[r2SCAN] monoclinic ZrO2, S dopant on an O site (S_O), O site in a shell of 3 Zr, mean radius 2.09 Å, charge states +2 and +1 with net moments of 0 μB and 1 μB respectively (remark: it has rearranged away from the named sites; one charge is never the lowest (negative U); the carrier changes its orbital on the way; the host also self-traps holes; such barriers missed their lab check, and real ones can be far lower): classical activation energy for hole capture at charge +1, from the CC diagram = 0.02 eV, nonradiative hole capture barrier in the Marcus approximation, charge state +1 before capture = 0.01 eV
[r2SCAN] 4H-SiC (P63mc), Rh interstitial defect (Rh_i), total spin moment of 2 μB in the +1 charge state and 1 μB in the 0 charge state, with a metastable structure in the 0 charge state (remark: the spin is unsure; such values missed their lab check): reorganisation energy λ for q = +1, starting at the q = 0 equilibrium geometry = 0.63 eV, reorganisation energy λ for q = 0, starting at the q = +1 equilibrium geometry = 1.27 eV
[RPBE on rescaled PBEsol geometries] cubic Mo (Im-3m), [-111] step on the (211) surface, no reconstruction, monolayer-high, from the (734) vicinal surface with 15.5 Å wide terraces (remark: such dipoles came out smaller than the few measured ones): step dipole moment per repeat unit (positive when it reduces the work function) = -0.045 D
[LAK on r2SCAN geometries] In-Ga-Zn oxide (amorphous, 4:2:3 metal atomic ratio), In atom (bonded to 6 O; 2.58 Å from the defect) at an O vacancy holding two H (charge +2; as one H on metal and a hydroxyl; the missing O was bonded to 3 In and 1 Zn; nearest metals In at 2.0 Å, Zn at 2.1 Å, In at 2.3 Å, In at 2.7 Å and Ga at 3.1 Å) (remark: such values missed their lab check, which had only other elements; a learned potential made the glass): ¹¹⁵In C_Q = 272 MHz
[transition-state theory on r2SCAN+rVV10] one adsorbed Cu atom at a B-type step (triangular microfacet) of Cu(111) with an alternating Cu–Ni step edge (remark: this method missed its lab check on barriers; the added element's arrangement is assumed): per-path rate constant for interlayer hopping down the step at 25 °C = 5100 s⁻¹, per-path rate constant for interlayer hopping down the step at 100 °C = 270000 s⁻¹, per-path rate constant for interlayer hopping down the step at 250 °C = 2.6e+07 s⁻¹, per-path rate constant for interlayer hopping down the step at 400 °C = 3.2e+08 s⁻¹
[BEEF-vdW on rev-vdW-DF2 geometries] clean W(110), ordered monolayer of the carboxylic acid C13H10O2 (R-COOH → RCOO* + ½ H2, R = biphenyl-4-yl), packing density 4.04 molecules/nm², 2 per supercell (remark: not checked against measurements): energy of reaction per attached molecule starting from the unfunctionalised substrate and the gas (negative if downhill) = -2.36 eV, work function of the unfunctionalized surface = 5.07 eV
[r2SCAN] H interstitial close to the Si(001)/Si3N4 interface, 0.5 Å into the Si from interface 1, bonded to 1 N at charge +1, bonded to 1 Si at charge -1, Fermi level at the VBM of Si, against H2 molecules (remark: one site in one model; the H stays a proton, with its electrons on the stack's own atoms; not checked against measurements): defect formation energy E_f for q = 0 = 0.78 eV
[transition-state theory on r2SCAN+rVV10] Si(100)-(2×1), with one H on each dimer atom, etch step (*Si)2(*SiH)Si(OCH3) + HF(g) → (*Si)2SiF(OCH3) + *SiH2 (HF breaking the Si-Si dimer bond), 1.18 nm² cell (remark: this method missed its lab check on barriers): log10 of the reaction rate per free site in s⁻¹ from the gas phase at 1 Torr and 25 °C = -14.4, log10 of the reaction rate per free site in s⁻¹ from the gas phase at 1 Torr and 250 °C = -6.9, log10 of the reaction rate per free site in s⁻¹ from the gas phase at 1 Torr and 600 °C = -2.8, log10 of the forward rate constant (s⁻¹) at 25 °C, starting from the adsorbed reactant = -12.3, log10 of the forward rate constant (s⁻¹) at 250 °C, starting from the adsorbed reactant = -1.6, log10 of the forward rate constant (s⁻¹) at 600 °C, starting from the adsorbed reactant = 4.2
[r2SCAN+rVV10] NH2/H-terminated GaN(10-10), with one NH2 per surface Ga and one H per surface N, reaction N-GaMe2* + H → N-GaMe* + CH4 (ligand's removal by a hydrogen atom; following N-H* + GaMe3 → N-GaMe2* + CH4; the grafted Ga is bonded to one N and one NH2 of the surface), cell cross-section 0.99 nm² parallel to the surface (remark: not checked against measurements; that state lies past the path's highest saddle): precursor-state adsorption energy before reaction (negative = bound) = -0.06 eV
[transition-state theory on r2SCAN+rVV10] bare TiN(100) slab, MoO2Br2 adsorbed on a full inhibitor layer of acetylacetone (enol) (bound by Hacac → C5H7O2* + ½ H2; 3.4 per nm²), less one molecule per cell,, cell footprint 1.78 nm², gas pressure set to 10 Pa (remark: not checked against measurements; the adsorbed precursor is ionized, so this holds only at about one per cell; with estimated vibrations): log10 of the equilibrium fractional coverage by the intact molecule at 400 °C, ignoring reactions = -5.2
[rev-vdW-DF2] Al(C2H5)3Cl adsorbed on IrAl(110) exposing both Al and Ir atoms (remark: this method missed its lab check; a bond is so stretched that an adsorbate may be little more than its pieces; some starts fell apart, so it may be short-lived): formation energy relative to Al(s), CH4(g), HCl(g) and H2(g) = 1.53 eV
[ωB97M-V/SMD//B3LYP-D4] second intermediate in the aqueous cleavage of the In-O bond of In(OH)2(H2O)-OGa(OH)2(H2O) (a cluster model of an oxide of In, Ga, Zn or Sn, such as IGZO or ITO) by H2O2 (keeping its O-O bond), 3 further explicit waters, etchant at 1 mol/L, a path on which the metal first binds the new group; at this point: with the bond whole and a new group other than water on the metal: Wiberg bond index of the In–O bond to the leaving group = 0.33, IAO net charge q(In) of the central atom = 1.58 e, IAO charge q(O) of the leaving atom = -0.86 e
[r2SCAN] polar Pca2₁ phase of HfO2 with 3.12 cat.% Al and 3.12 cat.% Ta, stress-free, one Hf30AlTaO64 SQS, most favourable unconstrained ferroelectric reversal path identified in a cell of 32 f.u. (remark: not checked against measurements): energy barrier to polarisation reversal, ΔEb = 58.6 meV per formula unit
[LAK on r2SCAN geometries] InGaZnO4 (amorphous, low density, 4.75 g/cm³), O atom (bonded to 2 Ga and 1 Zn at 1.81 to 1.88 Å), undefected host, quenched structure no. 2 (remark: such values missed their lab check; a learned potential made the glass): ¹⁷O quadrupolar coupling constant C_Q = 5.83 MHz
[PBE0-D3(BJ)//ωB97X-D3(BJ)] gas-phase dissociative electron attachment e⁻ + SiCp → Si⁻ + Cp (remark: not checked against measurements): thermodynamic threshold energy at 0 K = 1.71 eV
[RPBE + defect scattering theory] Al3Sc (Pm-3m), Mn on Al's site (remark: not checked against measurements; the functionals differ widely): residual resistivity per atomic percent in the dilute limit = 15.1 μΩ cm per at.%
[TASK] interstitial H near the a-Al2O3/a-SiO2 interface, distance to interface 1 = 5.1 Å, in a-SiO2, CN(O) = 1 at q = +1, CN(Si) = 1 at q = -1 (remark: one site in one model; its depth differs with its charge; the same calculation in HSE06 missed its lab check): E(+1/-1) − EV, with EV of amorphous Al2O3 = 2.65 eV
[ωB97X-D3(BJ)] gaseous Ni(OH)(acac)⁺, doublet, cation of: (acetylacetonato)(hydroxo)nickel (remark: a ground state's spin is unsure): net atomic charge of nickel in the Hirshfeld scheme = 0.51 e, Hirshfeld charge on the OH ligand = -0.13 e, q_Hirshfeld(acac) = 0.63 e, Hirshfeld ρs(Ni) = 1.58, unpaired spin population on the hydroxyl ligand from Hirshfeld analysis = 0.32, Hirshfeld spin population on the acetylacetonato ligand = -0.89
[rev-vdW-DF2] Rh(CH3C(O)CHC(CH2)O)(CO)2 adsorbed on the Rh(211) surface: rhodium–carbon bond length in the adsorbate = 2.01 angstrom
[HISS] an N vacancy near the interface of SiO2 on the polar faces of GaN, 5.9 Å into the GaN from interface 2, the N face, (000-1), of GaN against SiO2, at a site bonded to 4 Ga (remark: one site in one model; a metastable level in HSE06; not converged with the cell's size; an unsure charge correction; the same calculation in HSE06 missed its lab check): thermodynamic charge transition level ε(+3/+2) referenced to the GaN valence band maximum = 1.20 eV
[HSE06] Ge dangling bond backed by two Si and one Ge near the interface of SiO2 on relaxed Si0.75Ge0.25(001), 0.9 Å into the Si0.75Ge0.25 from interface 1, total charge +1, reaction: Ge-H + H on an anion → bare Ge + H2 (remark: one path at one site in one model; this method missed its lab check): ETS relative to isolated DB⁰ + H2(g) + h⁺ at the Si0.75Ge0.25 VBM = 0.61 eV, final-state energy relative to the isolated neutral dangling bond, gas-phase H2 and a hole at the Si0.75Ge0.25 VBM = 0.18 eV
[LDA] ferroelectric orthorhombic (Pca2_1) ZrO2 with 3.12% uncompensated oxygen vacancies (per O site), stress-free Zr32O62 supercell, uniform ferroelectric switching through the tetragonal phase (remark: the same calculation in r2SCAN+rVV10 missed its lab check; real films switch at far lower fields): ideal coercive field from the steepest point of the switching energy profile, forward = 11.7 MV/cm, backward intrinsic coercive field (maximum-slope estimate from the switching path) = 11.7 MV/cm
[rev-vdW-DF2//r2SCAN+rVV10] N2H4 adsorbed on Si0.5Ge0.5(100)-(2×1), with one H on each dimer atom, coverage 0.82 per nm², intact (remark: not checked against measurements; one random arrangement of the alloy): adsorption energy (negative if bound) = -0.29 eV
[optB88-vdW//rev-vdW-DF2] CCHCHCHCC adsorbed on the Ir (211) facet (remark: the same calculation in rev-vdW-DF2 missed its lab check): E_form using CH4 gas and H2 gas as references = 6.03 eV
[PBE0-D3(BJ)/SMD//B3LYP-D4] attack of HF(aq) that breaks the Si–N bond of Si(OH)3-NHSiF3 (a cluster representing silicon nitride), microsolvated by 3 extra waters, 1 mol/L etchant, associative route (remark: this method missed its lab check; in ωB97M-V/SMD it lies below a neighboring minimum, so is no barrier from that side): Gibbs free energy change from the isolated reactants to transition state 3 (silicon–nitrogen bond scission) at 25 °C = 15.1 kJ/mol
[PBE0-D3(BJ)//ωB97X-D3(BJ)] gas-phase dissociative ionization e⁻ + HfCp2F2 → HfCp2F + F⁺ + 2 e⁻ (remark: not checked against measurements): thermodynamic threshold energy at 0 K = 23.51 eV
[r2SCAN+rVV10] AlN(10-10), with one NH2 on each top Al and one H on each top N, after adsorbing 4.3 HCl per nm², 0.93 nm² cell: shift of the vacuum level from the unmodified surface, relative to the potential deep in the slab = 3.00 eV
[PBEsol] cubic intermetallic RuAl (Pm-3m), [010]-oriented step edge on the aluminum-terminated (100) face, 1 ML step without reconstruction, from vicinal (401) (w_terrace = 11.9 Å), most stable step-edge termination at mid-range μ in PBEsol, CN_min = 6 (Al), ΔN_Al = +0.5 per period referenced to bulk and terraces, site average over 13-coordinate Ru, neighbour cutoff 3.09 Å: outward relaxation perpendicular to the vicinal surface relative to the bulk-terminated position = 0.05 angstrom, mean bond strain with respect to the bulk crystal = -0.6 %, occupied d-band center relative to the Fermi level = -2.37 eV
[ωB97X-D3(BJ)] gaseous Mo(MeCp)(CO)(NO)⁺, doublet, cation of: carbonyl(methylcyclopentadienyl)(nitrosyl)molybdenum: unpaired spin population on the carbon monoxide ligand from Hirshfeld analysis = 0.13, Hirshfeld spin population on the nitrosyl ligand = -0.32
[r2SCAN-D4//ωB97X-D3(BJ)] gas-phase ion-pair formation e⁻ + Si(OMe)2(OiPr) → Si(OMe)(OiPr)⁺ + OCH3⁻ + e⁻ (remark: not checked against measurements): thermodynamic threshold energy at 0 K = 9.54 eV
[rev-vdW-DF2] β-Si3N4(0001) surface terminated with 6.0 OH and 6.0 NH per nm², band of the antisymmetric Si-N stretch of NH bonded to two Si (one mode per cell), cell covering 1.5 square nanometres (remark: such values missed their lab check in r2SCAN+rVV10; less sure, as it couples to atoms that were held): harmonic wavenumber = 878 cm⁻¹
[ωB97X-D3(BJ)] gaseous CFCl2I, name: dichlorofluoroiodomethane: net atomic charge of carbon in the Hirshfeld scheme = 0.06 e, net atomic charge of fluorine in the Hirshfeld scheme = -0.07 e, Hirshfeld partial charge on each chlorine atom = -0.01 e, net atomic charge of iodine in the Hirshfeld scheme = 0.04 e